Simulation summary

With r²SCAN+rVV10, we obtain for the band of the bend of OH bonded to Si (mixed with the Si-O stretch of OH bonded to Si; the lower in wavenumber of 2 such; 2 modes per cell) at the reacting site after the step O-H* + (O)2Hf(C5H5)(NMe2)* → (O)3Hf(C5H5)* + HNMe2 (earlier: HfCp(NMe2)3 binds at O-H and loses NMe2 as HNMe2, then the grafted group loses NMe2 as HNMe2 to another O-H) on amorphous SiO$_{2}$ surface with 4.1 OH groups per nm² (in-plane cell area of 1.5 nm²) (remark: such values missed their lab check in r2SCAN+rVV10; one small patch, and a learned potential made the glass; the product may have lower forms) a lowest harmonic frequency in the band of 876 cm⁻¹ and a max. harmonic freq. in the band of 886 cm⁻¹.